Computed values

- orthorhombic NiAuSn2 (Pmmn), tin-119 Mössbauer spectra: r²SCAN mean isomer shift against CaSnO3 or SnO2 2.02 mm/s